PBE+U predicts that monoclinic V3Ag2GaO8 (C2/m) has a net spin moment of 0.29 μB per atom.
DFT-r2SCAN predicts that cubic strontium iron tungstate (Fm-3m) has a net spin moment of 0.40 μB per atom.
DFT-PBE predicts that hexagonal cesium titanium trichloride (P63/mmc) (remark: doubtful: the k-mesh, or the interpolation on it, may be too coarse) has a net spin moment of 0.23 μB per atom.
DFT-PBEsol predicts that ZrCrN2 (P4/mmm) has a net spin moment of 0.71 μB per atom.
DFT-r2SCAN gives tetragonal PtPdMn2 (P4mm) (remark: not the ground state) a net spin moment of 1.97 μB per atom.
DFT-r2SCAN gives orthorhombic ZrWNi (Imma) (ferromagnetic configuration) a net spin moment of 0.23 μB per atom.
DFT-PBEsol gives rhombohedral Cs4NiAs2Cl12 (R-3m) a net spin moment of 0.11 μB per atom.
PBE+U gives orthorhombic Li2MnTa2O7 (Cmcm) a net spin moment of 0.00 μB per atom.